DFT results

- Ge, sheet: WC near-Fermi-level density of states (DOS, window half-width ≈ 0.2 eV) 0.117 states/eV per atom
- NdPt5 (space group P6/mmm): GGA-PBE near-Fermi-level density of states (DOS, window half-width ≈ 0.2 eV) 1.726 states/eV per atom, spin polarisation near the Fermi level 58.27 %, maximum local spin moment 3.036 Bohr magnetons
- Co5PtSi3 (space group Amm2, no. 38): GGA-PBEsol near-Fermi-level density of states (DOS, window half-width ≈ 0.2 eV) 0.962 states/eV per atom, spin polarisation near the Fermi level -57.69 %, maximum local spin moment 1.103 Bohr magnetons
- SnTe2Zn (space group R-3m, no. 166), under 4 GPa: RPBE near-Fermi-level density of states (DOS, window half-width ≈ 0.2 eV) 0.268 states/eV per atom, average vF 7.060 10⁵ m/s